Computed values

Within DFT (r2SCAN), Ca2 Co5 Si4 in No. 69 is found to have a log moment slope with log volume of 2.52 and a hydrostatic bulk modulus of 116 GPa. Within DFT (r2SCAN), Rh1 Si2 Ti1 in No. 62 is found to have a shear modulus of 102 GPa, a Young's modulus of 254 GPa, a Poisson ratio of 0.25, a density of 6.12 g/cm³, a hydrostatic bulk modulus of 171 GPa and a universal anisotropy index of 0.07. Within r²SCAN+rVV10, C3H7N11O2 in Cc is found to have a hole mass (at 4° from a) of 4.7 m_e, a hole mass (along b) of 5.3 m_e and a hole mass (at 4° from the normal to the ab plane) of 33 m_e. Within r²SCAN+U, Ca1 F1 Mg1 Mn1 O4 in No. 15 is found to have a quadrupole coupling size (Mg) of 7.72 MHz, a highest NQR line (Mg) of 2.28 MHz, a field gradient Vzz (Mn) of 2.11 ×10²¹ V/m², a field gradient's asymmetry (Mn) of 0.14, a quadrupole coupling size (Mn) of 16.8 MHz and a highest NQR line (Mn) of 5.02 MHz. CoSnF6 in R-3 was studied in r²SCAN+U, where its net moment equals 0.00 μB per atom. Within DFT (r2SCAN), In2 La2 Sn1 in No. 12 is found to have a field gradient Vzz (Sn) of -2.53 ×10²¹ V/m² and a field gradient's asymmetry (Sn) of 0.28. Ag1 Zn3 Zr12 in No. 123 was studied in DFT (r2SCAN), where its width of hyperbolic range equals 0.00 eV and its mean interband ε2 from 800 to 2500 nm equals 51. Nb5 Pd2 Ta4 in No. 2 was studied in DFT (r2SCAN), where its mean Bader charge (Ta) equals 0.21 e, its mean Bader charge (Nb) equals 0.25 e and its mean Bader charge (Pd) equals -1.05 e. Within DFT (r2SCAN), Sc2FeGe2 in C2/m is found to have a net moment of 0.00 μB per atom. Within r²SCAN+U+rVV10, Cl8 Cu2 Hf1 Rb1 in No. 2 is found to have an electrons per atom (filled shells, Rb 4p) of 6.0, a band centre from the valence band top (filled shells, Rb 4p) of -9.62 eV, an electrons per atom (filled shells, Cu 3d) of 9.6, a band centre from the valence band top (filled shells, Cu 3d) of -2.57 eV, an electrons per atom (filled shells, Hf 5d) of 2.4 and an electrons per atom (filled shells, Cl 3p) of 5.5. Within r²SCAN+U+rVV10, Cl6 Cs2 Na1 V1 in No. 225 is found to have a gap slope with pressure of -30.7 meV/GPa, a theoretical gap slope with log volume of 0.84 eV, a theoretical least direct gap slope with log volume of 0.48 eV, a log moment slope with log volume of 0.06 and a hydrostatic bulk modulus of 27.3 GPa. Within DFT (r2SCAN), C2 Pt1 Zr4 in No. 63 is found to have a reflectance (450 nm) of 36 %, a reflectance (550 nm) of 45 %, a reflectance (633 nm) of 49 % and a reflectance (650 nm) of 50 %. Within DFT (r2SCAN), Sr2InTaO6 in C2/m is found to have a bulk over shear modulus of 2.25, a longitudinal sound speed of 6.07 km/s, a transverse sound speed of 3.21 km/s, a mean sound speed of 3.58 km/s, a Debye temperature of 449 K and a minimum lattice thermal conductivity of 1.2 W/(m K). Within DFT (r2SCAN), Ca4 F12 K3 in No. 204 is found to have a mean Bader charge (K) of 0.90 e, a mean Bader charge (Ca) of 1.67 e and a mean Bader charge (F) of -0.78 e. Ba4PtZn3 in Pmm2 was studied in DFT (r2SCAN), where its permittivity at 633 nm (ε1) equals -6.3 and its permittivity at 633 nm (ε2) equals 11. Within DFT (r2SCAN), Au1 Mn1 Pt2 in No. 139 is found to have a colour CIELAB (L*) of 84, a colour CIELAB (a*) of -4, a colour CIELAB (b*) of -2 and a colour CIELAB (C*) of 4. As measured, AgInTe2 (I-42d) has a band gap of 1.0 eV (approximate). silver indium ditelluride in No. 115 was studied in GW (G0W0 from HSE06), where its theoretical band gap equals 0.95 eV. Within DFT (r2SCAN), Mg1 Sr2 Zn3 in No. 44 is found to have a plasma frequency of 4.72 eV, a rms Fermi velocity of 5.70 ×10⁵ m/s, a resistivity times mean free path of 13.7 ×10⁻¹⁶ Ω m², a lowest plasma frequency of 4.66 eV, a highest plasma frequency of 4.76 eV and a resistivity times mean free path along best axis of 13.1 ×10⁻¹⁶ Ω m². Within DFT (r2SCAN), Ca2 Pd2 Si1 in No. 43 (remark: metallic, and in good metals electrons carry most of the heat) is found to have a bulk over shear modulus of 2.46, a longitudinal sound speed of 4.57 km/s, a transverse sound speed of 2.35 km/s, a mean sound speed of 2.63 km/s, a Debye temperature of 284 K and a minimum lattice thermal conductivity of 0.68 W/(m K). Au1 Ir3 La2 Sn4 in No. 115 was studied in DFT (r2SCAN), where its states at the Fermi level per eV per atom of its element (La 5d) equals 0.67, its states at the Fermi level per eV per atom of its element (La 4f) equals 0.077, its states at the Fermi level per eV per atom of its element (Ir 5d) equals 0.62, its states at the Fermi level per eV per atom of its element (Au 5d) equals 0.13, its states at the Fermi level per eV per atom of its element (Sn 5s) equals 0.029 and its states at the Fermi level per eV per atom of its element (Sn 5p) equals 0.37. Within DFT (r2SCAN), La1 Rh1 Sc1 in No. 129 is found to have a resistivity times mean free path along worst axis of 13.8 ×10⁻¹⁶ Ω m². Mo5 Sc1 in No. 12 was studied in DFT (r2SCAN), where its plasma frequency equals 5.62 eV, its rms Fermi velocity equals 5.58 ×10⁵ m/s, its resistivity times mean free path equals 9.32 ×10⁻¹⁶ Ω m², its lowest plasma frequency equals 4.44 eV, its highest plasma frequency equals 6.23 eV and its resistivity times mean free path along best axis equals 7.86 ×10⁻¹⁶ Ω m². Within r²SCAN+rVV10, Cs3Ho2TmTe6 in C2/m is found to have an electron density of states mass of 1.2 m_e, an effective density of conduction states at 300 K of 3.1e+19 per cm³, a distance to the next conduction band of 0.30 eV, a hole mass of 0.52 m_e, a hole density of states mass of 1.1 m_e and an effective density of valence states at 300 K of 2.8e+19 per cm³. C₁₈H₁₀F₆ in No. 2 was studied in r²SCAN+rVV10, where its electron density of states mass equals 2.4 m_e, its effective density of conduction states at 300 K equals 9.4e+19 per cm³, its distance to the next conduction band equals 1.39 eV, its hole mass equals 0.50 m_e, its hole density of states mass equals 2.3 m_e and its effective density of valence states at 300 K equals 9e+19 per cm³.